First-principles data

According to HSE, Sc₅Co₄Sn (No. 123) (remark: doubtful) has a spin polarisation near the Fermi level of 15.08 % and a largest spin moment on one atom of 1.440 μB.
At the rMS-RPBEl level, Sbᵢ× in In₄Al₂As₅Sb (No. 156) (36-atom cell, from the pure elements) (remark: doubtful: it includes the strain energy of another functional's geometry) shows a defect formation energy of 2.54 eV.
At the r²SCAN level, Au_Cu in Zr₄CuAs (No. 124) (1 in 4) shows a density of states within about 0.4 eV of the Fermi level of 0.805 states/eV per atom.
According to GGA-PBEsol, CdSiPAs (No. 9) has a volume of 22.3 Å³/atom.
At the mBEEF level, AgCu₂(110) (No. 139) (5.7 Å film) (remark: doubtful: it includes the strain energy of another functional's geometry) shows a surface energy of 1.07 J/m2.
According to r²SCAN, Bi_Hf× (site 1 of 2) in Hf₄SnC₂Bi (No. 187) (32-atom cell) has a mean outward shift of the defect site's first shell of neighbours of 0.170 Å and a largest shift of a host atom of 0.172 Å.
According to LDA, CaRu₄Sn₆(001) (No. 121) (14.7 Å film) has a work function of 4.62 eV.
At the GGA-PBEsol level, Si_Ga in Ba₂GaSn₆ (No. 225) (1 in 4) shows a density of states within about 0.4 eV of the Fermi level of 0.540 states/eV per atom.
At the r²SCAN level, Te_Zr× (next to 12 Zr) in Zr₇Te (No. 225) (32-atom cell) shows a mean outward shift of the defect site's first shell of neighbours of 0.071 Å and a largest shift of a host atom of 0.071 Å.
At the r²SCAN level, TiRuRhZn(110) (No. 99) (8.6 Å film) shows a work function of 4.62 eV.
At the r²SCAN level, the (11-20) surface of V2CoNiSi2 (R-3m) (7.6 Å film) shows a surface energy of 1.77 J/m2.
At the PET-OMat-S (machine-learned potential) level, Ir₂Rh₃NiPt (No. 2) shows a volume of 14.0 Å³/atom.
At the HSE level, Sr₂SbBr(112̄0) (No. 166) (9.5 Å film) shows a surface energy of 0.54 J/m2.
According to r2SCAN+rVV10, V_Na× in NaCrSe₂ (No. 164) (36-atom cell, from the pure elements) has a defect formation energy of 2.50 eV.
According to GGA-PBEsol, MgSc₅Pt₄ (No. 123) (remark: doubtful) has a density of states within about 0.2 eV of the Fermi level of 0.682 states/eV per atom.
At the r²SCAN level, V_Pd× in Mg₁₀LaPd₂ (No. 2) (26-atom cell, from the pure elements) shows a defect formation energy of 2.50 eV.